Calculated properties

With optB88-vdW//r²SCAN+rVV10, we obtain for the reaction O-H* + MoCp2H2 → O-MoH(C5H5)2* + H2 (MoCp2H2 = bis(cyclopentadienyl)dihydridomolybdenum) at a full inhibitor layer of (dimethylamino)trimethylsilane (bound by SiMe3(NMe2) + H* → SiC3H9* + C2H7N; 2.8 per nm²), less one molecule per cell, on amorphous SiO2 surface with an OH density of 4.1 nm⁻² (supercell area of 1.45 nm²) (remark: not checked against measurements; a spectator ligand has slipped on or left its metal; one patch of a glass that a learned potential made; the slab has a lower form) a TS energy relative to separated reactants of 1.41 eV, an energy barrier with respect to the adsorbed state of 2.34 eV and a transition-state destabilization by the inhibitor (positive if raised), inhibited minus uninhibited surface at their respective best sites of 1.59 eV.

Calculations on the reaction [C6H13S]* + HfCl4 → Cl* + [C6H13S]HfCl3 at a full inhibitor layer of hexanethiol (bound by HexSH + OH* → C6H13S* + H2O; 4.2 per nm²), less one molecule per cell, on amorphous HfO2 with 6.7 OH per nm² (1.19 nm² cell) with rev-vdW-DF2//r²SCAN+rVV10 (remark: not checked against measurements; a lower path may exist; from a constrained structure, not a true saddle; one patch of a glass that a learned potential made; the products lie above the transition state; the top may be a constrained point on the way into the layer) yield a TS energy relative to separated reactants of -0.30 eV.

Calculations on the reaction HfCl4 → HfCl4* (between the inhibitors) at a full inhibitor layer of ethanol (bound by EtOH → C2H5O* + ½ H2; 5.7 per nm²) on bare Ru(0001) slab (supercell area of 1.57 nm²) with r²SCAN+rVV10 (remark: not checked against measurements; the inhibitors move aside, over an unknown barrier; the top may be a constrained point on the way into the layer) yield a TS energy relative to separated reactants of -0.17 eV and an energy barrier with respect to the adsorbed state of 0.05 eV.

Calculations on the reaction Mo(PhEt)2 → C16H19Mo* + H* (by C-H scission; Mo(PhEt)2 = bis(ethylbenzene)molybdenum) at a full inhibitor layer of 3-hexyne (bound by hexyne → C6H9* + ½ H2; 3.3 per nm²) on bare Mo(110) slab (supercell area of 1.54 nm²) with rev-vdW-DF2//r²SCAN+rVV10 (remark: not checked against measurements; a structure isn't fully relaxed) yield a TS energy relative to separated reactants of 1.52 eV, a transition-state destabilization by the inhibitor (positive if raised), inhibited minus uninhibited surface at their respective best sites of 4.60 eV and a ΔE, separated reactants → adsorbed products of 0.67 eV.

With r²SCAN on r²SCAN+rVV10 geometries, we obtain for the reaction Si-CH3 + HCl → Si-Cl + CH4 of one molecule with one Si-CH3 bond in low-k organosilicate glass (SiCOH) with a 1:3 CH3:Si ratio (Si30C10O55H30 supercell) (single typical site: bond length 1.83 Å, Si under attack with 3 O and 1 C neighbors, departing C with 3 H and 1 Si neighbors and angles to the bond of 110°, 110° and 112°) (remark: barely checked against measurements; the glass is a bond-switching model; probably about 0.2 eV too low, to judge by coupled cluster on molecules) a transition state energy E_TS (referenced to the free gas and pristine glass) of 1.97 eV and an activation energy E_a from the lowest-energy pre-reaction state at the bond of 1.83 eV.

Calculations on the reaction Si-O + NH3 → Si-NH2 + H-O of one molecule with one Si-O bond in phosphorus-doped oxide (PSG) with 1 P per 8 Si (Si32P4O74 cell) (lowest-lying among such bonds considered) with r²SCAN on r²SCAN+rVV10 geometries (remark: barely checked against measurements; the glass is a bond-switching model; probably about 0.2 eV too low, to judge by coupled cluster on molecules; a higher saddle may lie on the way) yield a transition state energy E_TS (referenced to the free gas and pristine glass) of 0.59 eV.

With r²SCAN+rVV10, we obtain for the reaction [C4H11OSi]* + Hf(NMe2)4 → NMe2* + [C4H11OSi]Hf(NMe2)3* (Hf(NMe2)4 = tetrakis(dimethylamido)hafnium) at a full inhibitor layer of methoxytrimethylsilane (bound by SiMe3(OMe) → SiC4H11O* + ½ H2; 2.7 per nm²) on bare W(110) slab (supercell area of 1.48 nm²) (remark: not checked against measurements; an unconfirmed saddle) a TS energy relative to separated reactants of 1.11 eV and an energy barrier with respect to the adsorbed state of 1.77 eV.

Calculations on the reaction O-H* + Ru(EtCp)2 → O-Ru(EtCp)* + EtCpH (Ru(EtCp)2 = bis(ethylcyclopentadienyl)ruthenium) at a full inhibitor layer of (dimethylamino)trimethylsilane (bound by SiMe3(NMe2) + H* → SiC3H9* + C2H7N; 3.4 per nm²), less one molecule per cell, on silicon (100)-(2×1) surface in which every dimer carries one OH group and one hydrogen atom (OH always on the same side of the row) (supercell area of 1.18 nm²) with r²SCAN+rVV10 (remark: not checked against measurements; a higher saddle may lie on the way; a spectator ligand has slipped on or left its metal; an unconfirmed saddle) yield a TS energy relative to separated reactants of 2.93 eV and an energy barrier with respect to the adsorbed state of 3.86 eV.

With r²SCAN+rVV10, we obtain for the reaction N-H* + Ru(EtCp)2 → N-Ru(EtCp)* + EtCpH (Ru(EtCp)2 = bis(ethylcyclopentadienyl)ruthenium) at a full inhibitor layer of dichlorodimethylsilane (bound by SiMe2Cl2 + H* → SiC2H6Cl* + HCl; 2.6 per nm²) on amorphous Si3N4 with 4.3 NH2 and 4.3 NH per nm² (1.16 nm² cell) (remark: not checked against measurements; a higher saddle may lie on the way; an unconfirmed saddle; its edge-sharing tetrahedra may be unusually reactive; one patch of a glass that a learned potential made; the slab has a lower form) a TS energy relative to separated reactants of 3.41 eV, an energy barrier with respect to the adsorbed state of 4.22 eV and a transition-state destabilization by the inhibitor (positive if raised), inhibited minus uninhibited surface at their respective best sites of 1.79 eV.

Calculations on the reaction [C5H4N]* + Hf(NMe2)4 → NMe2* + [C5H4N]Hf(NMe2)3* (Hf(NMe2)4 = tetrakis(dimethylamido)hafnium) at a full inhibitor layer of pyridine (bound by pyridine → C5H4N* + ½ H2; 4.7 per nm²) on bare Cu(111) slab (supercell area of 1.48 nm²) with optB88-vdW//r²SCAN+rVV10 (remark: not checked against measurements; a surface atom is drawn up, over an unknown barrier; from a constrained structure, not a true saddle) yield a TS energy relative to separated reactants of 1.63 eV and an energy barrier with respect to the adsorbed state of 2.45 eV.

Calculations on the reaction Si-CH3 + H2 → Si-H + CH4 of one molecule with one Si-CH3 bond in organosilicate glass (SiCOH) with two methyl groups to three Si (modelled as Si27C18O45H54) (mean over 3 typical bonds) with PBE0-D3(BJ) on r²SCAN+rVV10 geometries (remark: barely checked against measurements; the glass is a bond-switching model; probably about 0.2 eV too low, to judge by coupled cluster on molecules) yield a transition state energy E_TS (referenced to the free gas and pristine glass) of 2.99 eV and an activation energy E_a from the lowest-energy pre-reaction state at the bond of 3.10 eV.

Calculations on the reaction [C5H7O2]* + Mo(cht)(CO)3 → [C5H7O2]Mo(cht)(CO)2* + CO (Mo(cht)(CO)3 = tricarbonyl(cycloheptatriene)molybdenum) at a full inhibitor layer of acetylacetone (enol) (bound by Hacac + OH* → C5H7O2* + H2O; 3.6 per nm²), less one molecule per cell, on amorphous Al2O3 surface with an OH density of 7.2 nm⁻² (supercell area of 1.11 nm²) with r²SCAN+rVV10 (remark: not checked against measurements; a lower path may exist; one patch of a glass that a learned potential made; the slab has a lower form; the top may be a constrained point on the way into the layer) yield a TS energy relative to separated reactants of 2.03 eV.